Computed values

Formula; Symmetry; System; Method; Maximum host-atom displacement [Å]
ErAgW2O8; C2/m; neutral O vacancy (site 1 of 5), 24-atom cell; DFT (PBEsol); 1.156
Na₂CS₃; C2/c, monoclinic; neutral interstitial Li (Liᵢ), 36-atom supercell; DFT (r2SCAN); 0.598